{"formula": "2L PtSe2 with antiparallel AbC-AcB stacking order", "case": "planes listed from the bottom, A/B/C for anions, vertical displacement field given as D/ε0, positive values point upward, atomic coordinates frozen", "xc": "r2SCAN+rVV10", "remark": "not checked against measurements", "calculated band gap at 2 V/nm [eV]": 0.851}
{"formula": "parallel-stacked bilayer WSi2N4 (AbBcBbA BcCaCcB)", "case": "planes listed from the bottom, A/B/C for anions, vertical displacement field given as D/ε0, positive values point upward, atomic coordinates frozen", "xc": "rev-vdW-DF2", "remark": "not checked against measurements", "calculated band gap at 2 V/nm [eV]": 1.767}
{"formula": "AP-stacked MoS2/WS2 vdW heterobilayer (bottom → top, AbA BaB)", "case": "bottom-to-top site notation, anions capitalized, strained to a shared in-plane lattice, under an external field D/ε0 along the layer normal, positive from bottom to top, ions frozen", "xc": "rev-vdW-DF2", "remark": "not checked against measurements", "calculated band gap at 2 V/nm [eV]": 1.110}
{"formula": "parallel-stacked 4-layer MoSe2 with an AbA BcB AbA BcB sequence", "case": "planes listed from the bottom, A/B/C for anions, vertical displacement field given as D/ε0, positive values point upward, atomic coordinates frozen", "xc": "r2SCAN+rVV10", "remark": "not checked against measurements", "calculated band gap at 2 V/nm [eV]": 0.822}
{"formula": "parallel-stacked bilayer MoSi2N4 (AbBcBbA BcCaCcB)", "case": "planes listed from the bottom, A/B/C for anions, vertical displacement field given as D/ε0, positive values point upward, atomic coordinates frozen", "xc": "rev-vdW-DF2", "remark": "not checked against measurements", "calculated band gap at 2 V/nm [eV]": 1.442}